{"formula": "monolayer PtTe2 on NiTe2", "xc": "r2SCAN+rVV10", "energy per unit area to separate the interface into unrelaxed slabs [J/m^2]": 0.394, "interlayer distance [Å]": 3.08, "contact work function [eV]": 4.66, "VL shift on addition of the two-dimensional layer [eV]": -0.166}